Relaxed structures from a DFT study of interstitial Mn at the Lomer edge dislocation in Si (Fd-3m)

They can include metastable forms and reference structures, such as a clean host or a free molecule. Learned potentials proposed many of the starting structures, and made any amorphous part.

The defect in the dipole's cell (MnSi560, charge +3, net moment 4.1 μB), relaxed in r2SCAN:
561
Lattice="19.118 -19.3038 -1.9265 19.1181 19.3038 1.9234 0 0 15.3992" pbc="T T T"
Si 19.206 -17.245 -0.003
Si 21.221 -15.859 -0.002
Si 17.406 -15.826 -0.004
Si 15.895 -11.675 -0.002
Si 19.63 -11.734 -0.003
Si 23.468 -11.729 -0.002
Si 12.128 -11.549 -0.002
Si 25.449 -10.367 -0.003
Si 10.197 -10.284 0
Si 14.053 -10.287 -0.001
Si 17.785 -10.314 -0.002
Si 21.552 -10.34 -0.003
Si 8.27 -6.467 0
Si 12.11 -6.466 -0.001
Si 15.821 -6.304 -0.002
Si 19.525 -6.19 -0.003
Si 23.39 -6.163 -0.001
Si 27.343 -6.032 0.001
Si 31.283 -6.033 0.002
Si 10.191 -5.231 0
Si 6.487 -5.018 0.001
Si 13.896 -5.015 -0.001
Si 17.576 -4.808 -0.003
Si 21.39 -4.802 -0.004
Si 25.284 -4.736 -0.007
Si 33.342 -4.737 -0.006
Si 29.313 -4.574 -0.035
Si 8.998 -1.239 0
Si 11.378 -1.239 0
Si 5.412 -0.761 0.001
Si 14.966 -0.76 -0.002
Si 1.546 -0.707 0
Si 18.838 -0.706 -0.003
Si 22.712 -0.666 -0.007
Si 35.915 -0.666 -0.007
Si 26.656 -0.532 -0.018
Si 31.975 -0.532 -0.018
Si 18.862 -18.583 1.924
Si 17.586 -14.476 1.924
Si 21.397 -14.491 1.923
Si 19.537 -13.098 1.923
Si 23.397 -13.13 1.923
Si 15.83 -12.987 1.924
Si 10.192 -9.005 1.924
Si 14.049 -9.003 1.923
Si 17.781 -8.979 1.923
Si 21.548 -8.952 1.922
Si 25.444 -8.934 1.922
Si 29.312 -8.929 1.923
Si 8.261 -7.741 1.926
Si 12.127 -7.74 1.925
Si 15.895 -7.615 1.923
Si 19.626 -7.556 1.922
Si 23.466 -7.568 1.92
Si 27.375 -7.488 1.919
Si 10.188 -3.987 1.925
Si 6.581 -3.718 1.926
Si 13.796 -3.716 1.924
Si 17.378 -3.454 1.922
Si 21.203 -3.436 1.922
Si 25.137 -3.354 1.929
Si 33.491 -3.356 1.931
Si 29.315 -3.13 1.929
Si 8.501 -2.471 1.925
Si 11.877 -2.47 1.925
Si 4.986 -2.092 1.926
Si 15.395 -2.089 1.923
Si 19.192 -2.046 1.923
Si 23.043 -2.014 1.919
Si 35.583 -2.015 1.92
Si 27.016 -1.882 1.914
Si 31.612 -1.882 1.914
Si 7.938 1.9 1.925
Si 12.442 1.899 1.924
Si 3.941 2.025 1.925
Si 16.442 2.024 1.924
Si 20.3 2.056 1.921
Si 24.092 2.115 1.907
Si 34.538 2.117 1.905
Si 27.629 2.481 1.891
Si 31.004 2.481 1.891
Si 10.189 3.116 1.924
Si 6.044 3.349 1.924
Si 14.338 3.347 1.925
Si 18.285 3.441 1.924
Si 22.106 3.473 1.922
Si 25.703 3.727 1.925
Si 32.93 3.728 1.925
Si 29.316 3.998 1.927
Si 8.256 7.486 1.924
Si 12.13 7.485 1.924
Si 16.036 7.572 1.925
Si 19.876 7.566 1.924
Si 23.612 7.627 1.923
Si 27.381 7.754 1.922
Si 10.193 8.927 1.923
Si 14.055 8.936 1.923
Si 17.953 8.959 1.924
Si 21.722 8.987 1.925
Si 25.457 9.015 1.924
Si 23.68 12.997 1.924
Si 16.117 13.138 1.926
Si 19.979 13.11 1.925
Si 18.115 14.5 1.923
Si 21.928 14.492 1.924
Si 21.22 -15.86 3.849
Si 15.895 -11.675 3.849
Si 19.63 -11.734 3.849
Si 23.468 -11.729 3.848
Si 12.127 -11.549 3.849
Si 25.449 -10.367 3.848
Si 10.197 -10.284 3.849
Si 14.053 -10.287 3.849
Si 17.785 -10.314 3.848
Si 21.552 -10.34 3.848
Si 12.11 -6.466 3.849
Si 15.82 -6.304 3.848
Si 19.523 -6.191 3.847
Si 23.383 -6.172 3.847
Si 27.333 -6.05 3.848
Si 31.292 -6.051 3.848
Si 13.896 -5.015 3.849
Si 17.575 -4.808 3.847
Si 21.388 -4.803 3.847
Si 25.278 -4.751 3.847
Si 33.347 -4.752 3.849
Si 29.313 -4.611 3.848
Si 8.998 -1.239 3.85
Mn 29.317 -1.175 3.848
Si 14.966 -0.76 3.848
Si 18.836 -0.707 3.848
Si 22.702 -0.673 3.848
Si 35.926 -0.674 3.848
Si 26.598 -0.532 3.848
Si 32.032 -0.532 3.848
Si 12.836 0.551 3.85
Si 16.778 0.673 3.849
Si 20.647 0.719 3.849
Si 24.468 0.809 3.849
Si 34.164 0.811 3.848
Si 28.095 1.277 3.848
Si 30.539 1.278 3.848
Si 10.191 4.576 3.849
Si 6.169 4.745 3.849
Si 14.214 4.743 3.85
Si 18.107 4.809 3.85
Si 21.922 4.824 3.849
Si 25.611 5.029 3.848
Si 33.018 5.031 3.847
Si 29.315 5.247 3.847
Si 8.231 6.039 3.849
Si 12.152 6.038 3.849
Si 16.105 6.17 3.85
Si 23.681 6.315 3.849
Si 27.394 6.48 3.848
Si 31.238 6.481 3.847
Si 17.958 10.348 3.849
Si 21.723 10.322 3.849
Si 25.454 10.299 3.849
Si 14.061 10.368 3.849
Si 16.039 11.733 3.848
Si 19.879 11.744 3.849
Si 23.611 11.685 3.85
Si 12.131 11.815 3.846
Si 22.121 15.846 3.85
Si 18.301 15.865 3.85
Si 20.312 17.256 3.849
Si 19.206 -17.245 3.852
Si 17.406 -15.826 3.851
Si 8.27 -6.467 3.85
Si 10.191 -5.231 3.85
Si 6.487 -5.017 3.851
Si 11.378 -1.239 3.85
Si 5.412 -0.761 3.851
Si 1.548 -0.708 3.851
Si 7.543 0.552 3.85
Si 3.606 0.674 3.851
Si 19.97 6.201 3.85
Si 18.857 -18.588 5.776
Si 17.586 -14.476 5.778
Si 21.398 -14.491 5.774
Si 19.537 -13.099 5.775
Si 23.398 -13.13 5.773
Si 15.829 -12.989 5.772
Si 10.192 -9.006 5.774
Si 14.049 -9.004 5.774
Si 17.781 -8.979 5.773
Si 21.548 -8.952 5.773
Si 25.444 -8.934 5.774
Si 29.312 -8.929 5.773
Si 8.261 -7.741 5.776
Si 12.127 -7.74 5.774
Si 15.894 -7.616 5.773
Si 19.626 -7.557 5.773
Si 23.466 -7.568 5.775
Si 27.375 -7.488 5.777
Si 10.188 -3.987 5.775
Si 6.581 -3.718 5.776
Si 13.796 -3.716 5.774
Si 17.377 -3.454 5.772
Si 21.203 -3.436 5.773
Si 25.136 -3.354 5.765
Si 33.491 -3.356 5.766
Si 29.314 -3.129 5.766
Si 8.501 -2.471 5.775
Si 11.877 -2.47 5.775
Si 4.986 -2.092 5.776
Si 15.395 -2.089 5.774
Si 19.192 -2.046 5.774
Si 23.043 -2.014 5.776
Si 35.583 -2.015 5.777
Si 27.016 -1.882 5.782
Si 31.612 -1.882 5.782
Si 7.938 1.9 5.775
Si 12.442 1.899 5.774
Si 3.941 2.025 5.776
Si 16.442 2.024 5.774
Si 20.3 2.056 5.776
Si 24.092 2.115 5.791
Si 34.538 2.118 5.79
Si 27.628 2.481 5.805
Si 31.003 2.482 5.805
Si 10.19 3.116 5.775
Si 6.044 3.349 5.775
Si 14.338 3.346 5.775
Si 18.285 3.441 5.776
Si 22.106 3.473 5.777
Si 25.702 3.727 5.771
Si 32.929 3.728 5.77
Si 29.316 3.998 5.768
Si 8.256 7.485 5.774
Si 12.13 7.484 5.775
Si 16.036 7.572 5.775
Si 19.876 7.566 5.775
Si 23.611 7.627 5.774
Si 27.381 7.754 5.773
Si 10.193 8.926 5.774
Si 14.055 8.935 5.775
Si 17.952 8.959 5.775
Si 21.722 8.987 5.775
Si 25.457 9.015 5.774
Si 23.68 12.997 5.774
Si 16.124 13.129 5.775
Si 19.981 13.109 5.775
Si 18.117 14.498 5.775
Si 21.929 14.492 5.775
Si 19.206 -17.245 7.701
Si 21.22 -15.861 7.699
Si 17.399 -15.836 7.7
Si 15.894 -11.676 7.698
Si 19.63 -11.734 7.699
Si 23.468 -11.729 7.698
Si 12.126 -11.552 7.699
Si 25.449 -10.366 7.699
Si 10.197 -10.286 7.699
Si 14.052 -10.289 7.698
Si 17.784 -10.315 7.697
Si 21.552 -10.341 7.699
Si 8.27 -6.467 7.7
Si 12.11 -6.467 7.699
Si 15.82 -6.305 7.698
Si 19.524 -6.19 7.697
Si 23.39 -6.163 7.696
Si 27.343 -6.032 7.694
Si 31.283 -6.032 7.695
Si 10.191 -5.232 7.7
Si 6.487 -5.018 7.701
Si 13.896 -5.015 7.699
Si 17.576 -4.808 7.698
Si 21.39 -4.802 7.699
Si 25.284 -4.736 7.702
Si 33.342 -4.737 7.703
Si 29.313 -4.574 7.731
Si 8.998 -1.239 7.7
Si 11.378 -1.239 7.7
Si 5.412 -0.761 7.701
Si 14.966 -0.76 7.698
Si 1.546 -0.707 7.702
Si 18.838 -0.706 7.699
Si 22.712 -0.666 7.702
Si 35.915 -0.666 7.702
Si 26.656 -0.532 7.714
Si 31.975 -0.532 7.714
Si 7.543 0.552 7.7
Si 12.836 0.551 7.7
Si 3.606 0.674 7.701
Si 16.778 0.673 7.7
Si 20.652 0.715 7.7
Si 24.517 0.771 7.704
Si 34.114 0.773 7.703
Si 28.127 1.241 7.717
Si 30.505 1.242 7.718
Si 10.191 4.576 7.7
Si 6.17 4.745 7.7
Si 14.214 4.743 7.7
Si 18.106 4.81 7.7
Si 21.921 4.823 7.703
Si 25.611 5.026 7.699
Si 33.017 5.028 7.699
Si 29.315 5.242 7.699
Si 8.231 6.039 7.7
Si 12.152 6.038 7.7
Si 16.105 6.171 7.7
Si 19.97 6.201 7.701
Si 23.682 6.313 7.697
Si 27.395 6.477 7.697
Si 31.236 6.478 7.696
Si 17.958 10.348 7.701
Si 21.723 10.322 7.699
Si 25.454 10.298 7.699
Si 14.062 10.368 7.7
Si 16.039 11.733 7.702
Si 19.879 11.744 7.7
Si 23.611 11.685 7.7
Si 12.131 11.815 7.704
Si 22.121 15.846 7.7
Si 18.301 15.865 7.7
Si 20.312 17.256 7.7
Si 18.856 -18.589 9.624
Si 17.585 -14.479 9.624
Si 21.399 -14.491 9.623
Si 19.536 -13.101 9.623
Si 23.398 -13.129 9.623
Si 15.831 -12.987 9.623
Si 10.192 -9.006 9.624
Si 14.048 -9.006 9.623
Si 17.781 -8.98 9.623
Si 21.55 -8.949 9.622
Si 25.448 -8.928 9.621
Si 29.312 -8.923 9.622
Si 8.262 -7.742 9.625
Si 12.127 -7.741 9.624
Si 15.894 -7.617 9.623
Si 19.626 -7.557 9.622
Si 23.469 -7.563 9.622
Si 27.378 -7.478 9.624
Si 10.188 -3.987 9.625
Si 6.581 -3.718 9.626
Si 13.796 -3.716 9.623
Si 17.378 -3.453 9.622
Si 21.206 -3.432 9.623
Si 25.155 -3.338 9.625
Si 33.472 -3.339 9.626
Si 29.315 -3.09 9.634
Si 8.501 -2.472 9.625
Si 11.877 -2.471 9.625
Si 4.986 -2.092 9.626
Si 15.395 -2.09 9.623
Si 19.193 -2.047 9.624
Si 23.05 -2.018 9.625
Si 35.576 -2.018 9.626
Si 27.051 -1.895 9.629
Si 31.577 -1.895 9.629
Si 7.938 1.9 9.625
Si 12.442 1.9 9.624
Si 3.941 2.026 9.626
Si 16.442 2.024 9.624
Si 20.3 2.056 9.624
Si 24.099 2.105 9.628
Si 34.531 2.107 9.627
Si 27.623 2.486 9.632
Si 31.008 2.487 9.633
Si 10.19 3.116 9.625
Si 6.045 3.349 9.625
Si 14.338 3.346 9.625
Si 18.286 3.44 9.625
Si 22.113 3.464 9.626
Si 25.7 3.726 9.624
Si 32.931 3.727 9.623
Si 29.316 3.996 9.624
Si 8.256 7.486 9.625
Si 12.13 7.485 9.625
Si 16.036 7.572 9.625
Si 19.876 7.566 9.626
Si 23.612 7.625 9.623
Si 27.381 7.751 9.623
Si 10.193 8.928 9.626
Si 14.055 8.936 9.626
Si 17.953 8.959 9.626
Si 21.722 8.986 9.624
Si 25.458 9.014 9.623
Si 23.68 12.997 9.624
Si 16.117 13.139 9.624
Si 19.979 13.11 9.625
Si 18.116 14.5 9.627
Si 21.928 14.492 9.625
Si 19.206 -17.245 11.547
Si 21.22 -15.861 11.548
Si 17.399 -15.836 11.547
Si 15.895 -11.676 11.549
Si 19.631 -11.732 11.547
Si 23.47 -11.726 11.547
Si 12.127 -11.552 11.548
Si 25.451 -10.362 11.547
Si 10.197 -10.286 11.549
Si 14.053 -10.289 11.549
Si 17.785 -10.314 11.548
Si 21.554 -10.338 11.547
Si 8.27 -6.467 11.55
Si 12.11 -6.467 11.548
Si 15.821 -6.304 11.547
Si 19.525 -6.19 11.547
Si 23.392 -6.163 11.547
Si 27.348 -6.029 11.548
Si 31.278 -6.03 11.548
Si 10.191 -5.232 11.55
Si 13.896 -5.016 11.548
Si 17.576 -4.808 11.547
Si 21.391 -4.802 11.547
Si 25.285 -4.739 11.547
Si 33.341 -4.74 11.548
Si 29.313 -4.573 11.548
Si 8.998 -1.239 11.55
Si 11.378 -1.239 11.55
Si 14.966 -0.759 11.548
Si 18.838 -0.705 11.548
Si 22.714 -0.663 11.547
Si 35.913 -0.663 11.547
Si 26.657 -0.536 11.548
Si 31.973 -0.536 11.548
Si 7.544 0.551 11.55
Si 12.836 0.551 11.549
Si 16.779 0.673 11.549
Si 20.653 0.714 11.548
Si 24.524 0.769 11.548
Si 34.107 0.77 11.547
Si 28.126 1.243 11.547
Si 30.506 1.243 11.548
Si 10.192 4.576 11.55
Si 6.17 4.746 11.55
Si 14.214 4.744 11.55
Si 18.106 4.81 11.55
Si 21.923 4.82 11.549
Si 25.607 5.029 11.547
Si 33.022 5.03 11.547
Si 29.315 5.245 11.547
Si 8.231 6.04 11.55
Si 12.152 6.039 11.55
Si 23.679 6.314 11.549
Si 27.394 6.477 11.548
Si 31.238 6.477 11.547
Si 21.724 10.321 11.549
Si 25.455 10.297 11.548
Si 14.058 10.374 11.548
Si 17.956 10.351 11.549
Si 16.037 11.738 11.55
Si 19.879 11.744 11.55
Si 23.612 11.684 11.549
Si 22.12 15.847 11.55
Si 20.312 17.255 11.55
Si 6.487 -5.018 11.551
Si 5.412 -0.761 11.55
Si 1.546 -0.706 11.55
Si 3.606 0.673 11.55
Si 16.105 6.171 11.55
Si 19.971 6.199 11.55
Si 12.128 11.824 11.551
Si 18.298 15.869 11.551
Si 18.857 -18.588 13.472
Si 17.587 -14.476 13.468
Si 21.398 -14.49 13.471
Si 19.537 -13.098 13.471
Si 23.398 -13.129 13.471
Si 15.829 -12.989 13.474
Si 10.192 -9.006 13.473
Si 14.049 -9.004 13.473
Si 17.782 -8.978 13.472
Si 21.55 -8.949 13.472
Si 25.448 -8.928 13.474
Si 29.312 -8.923 13.473
Si 8.261 -7.741 13.475
Si 12.127 -7.74 13.474
Si 15.895 -7.616 13.473
Si 19.627 -7.556 13.472
Si 23.469 -7.564 13.472
Si 27.377 -7.479 13.47
Si 10.188 -3.987 13.474
Si 6.581 -3.718 13.475
Si 13.796 -3.716 13.473
Si 17.378 -3.453 13.471
Si 21.206 -3.432 13.47
Si 25.155 -3.338 13.469
Si 33.472 -3.339 13.47
Si 29.315 -3.09 13.461
Si 8.501 -2.472 13.474
Si 11.877 -2.471 13.475
Si 4.986 -2.092 13.475
Si 15.395 -2.089 13.473
Si 19.193 -2.047 13.472
Si 23.05 -2.018 13.47
Si 35.576 -2.018 13.47
Si 27.051 -1.895 13.466
Si 31.577 -1.895 13.466
Si 7.938 1.9 13.474
Si 12.442 1.9 13.474
Si 3.941 2.026 13.475
Si 16.442 2.024 13.473
Si 20.301 2.057 13.472
Si 24.1 2.104 13.469
Si 34.531 2.107 13.468
Si 27.624 2.486 13.462
Si 31.008 2.487 13.462
Si 10.19 3.116 13.474
Si 6.045 3.349 13.474
Si 14.338 3.346 13.474
Si 18.286 3.439 13.474
Si 22.114 3.464 13.473
Si 25.701 3.726 13.472
Si 32.931 3.727 13.471
Si 29.316 3.996 13.471
Si 8.257 7.488 13.474
Si 12.129 7.487 13.474
Si 16.034 7.575 13.474
Si 19.875 7.568 13.473
Si 23.612 7.625 13.474
Si 27.381 7.752 13.472
Si 10.193 8.931 13.474
Si 14.053 8.94 13.474
Si 17.951 8.962 13.474
Si 21.722 8.986 13.475
Si 25.458 9.014 13.474
Si 23.68 12.997 13.474
Si 16.115 13.139 13.475
Si 19.979 13.111 13.474
Si 18.115 14.499 13.474
Si 21.928 14.492 13.474
Si 7.543 0.552 15.399
Si 12.836 0.551 15.399
Si 3.606 0.673 15.4
Si 16.778 0.673 15.398
Si 20.652 0.715 15.396
Si 24.518 0.77 15.393
Si 34.114 0.772 15.391
Si 28.127 1.241 15.378
Si 30.506 1.241 15.378
Si 10.192 4.576 15.398
Si 6.17 4.746 15.398
Si 14.214 4.744 15.399
Si 18.106 4.81 15.398
Si 21.921 4.824 15.394
Si 25.612 5.027 15.396
Si 33.018 5.028 15.395
Si 29.315 5.242 15.395
Si 8.231 6.04 15.398
Si 12.152 6.039 15.398
Si 16.105 6.171 15.399
Si 19.97 6.201 15.398
Si 23.682 6.313 15.4
Si 27.395 6.477 15.399
Si 31.237 6.478 15.398
Si 21.723 10.323 15.399
Si 25.454 10.299 15.398
Si 14.058 10.374 15.401
Si 17.956 10.351 15.4
Si 16.037 11.737 15.399
Si 19.878 11.744 15.399
Si 23.611 11.685 15.399
Si 12.128 11.824 15.397
Si 22.12 15.847 15.399
Si 18.298 15.869 15.398
Si 20.311 17.255 15.398
